Calculated properties

1. monoclinic AlB$_5$N$_4$P$_2$ (Cm, no. 8): PBE+D3(BJ) volume 12.2 Å³/atom
2. trigonal Al$_2$SeS (P$\bar{3}$m1, no. 164): LDA (remark: without LO-TO splitting) top optical phonon 481 cm-1
3. rhombohedral InGa$_2$AlSb$_4$ (R3m, no. 160), -3% strain applied along the [11$\bar{2}$0] axis: GGA-PBEsol lattice constant c 43.42 Å, density 5.354 g/cm³, mean distance to the nearest neighbour 2.665 Å, shortest distance from Ga to its first shell of neighbours 2.648 Å, longest distance from Ga to its first shell of neighbours 2.680 Å, mean transverse strain 0.755 %
4. orthorhombic InAl$_6$PAs$_6$ (Imm2, no. 44): PET-MAD-S 1.6 (machine-learned potential) (remark: without LO-TO splitting) top optical phonon 432 cm-1
5. Sn7Si (P3m1), -0.75% biaxial strain in the (10-10) plane: GGA-PBE volume 34.1 Å³/atom
6. Nb2ReS6, sheet: rSCAN density of states within about 0.2 eV of the Fermi level 0.353 states/eV per atom
7. trigonal CdZnSSe (P3m1, no. 156), under biaxial strain of -1% in the (0001) plane: GGA-PBE mean electron mass 0.11 m_e
8. orthorhombic TaWRu$_2$Co$_2$ (Imm2, no. 44): GGA-PBEsol density of states within about 0.2 eV of the Fermi level 1.439 states/eV per atom, spin polarisation near the Fermi level -1.61 %
9. rhombohedral PdCoOTe (R3m, no. 160): GGA-PBEsol density 8.197 g/cm³, mean distance to the nearest neighbour 2.104 Å, lattice constant a 3.173 Å, lattice constant c 21.53 Å
10. orthorhombic AgCdInSb$_2$ (Cmc2$_1$, no. 36), under biaxial strain of -1% in the (001) plane: PET-MAD-S 1.6 (machine-learned potential) energy relative to the unstrained cell 1.395 meV/atom, mean in-plane stress, positive in tension -0.848 GPa
11. hcp Ru, under biaxial strain of +2% in the (0001) plane: CHGNet 0.3.0 (machine-learned potential) energy relative to the unstrained cell 11.88 meV/atom, mean in-plane stress, positive in tension 7.140 GPa
12. orthorhombic TiTaNb$_5$Ru$_7$ (Amm2, no. 38), +1% strain applied along the [100] axis: GGA-PBE density of states within about 0.4 eV of the Fermi level 0.868 states/eV per atom, energy relative to the unstrained cell 1.440 meV/atom, uniaxial stress, positive in tension 2.620 GPa
13. orthorhombic Pt$_2$GeSi (Pmma, no. 51): PET-OMat-S (machine-learned potential) bulk modulus 156 GPa
14. rhombohedral CoNi$_4$Si$_{10}$ (R$\bar{3}$m, no. 166), -0.75% strain applied along the [0001] axis: GFN1-xTB (tight binding) volume 14.6 Å³/atom
15. Ta2O5 (C2/m): PBE+U hole mass (harmonic mean over directions) 2.076 m_e
16. tetragonal Ca$_2$NbSnO$_6$ (I4/m, no. 87): GGA-PBEsol density of states within about 0.2 eV of the Fermi level 0.312 states/eV per atom